Computed values

rhombohedral Pt₃PdSe₈ in R3̄m, applied [112̄0]–[0001] shear of +3.6% by HSE06+D3(BJ) => density of states within about 0.4 eV of the Fermi level 0.066 states/eV per atom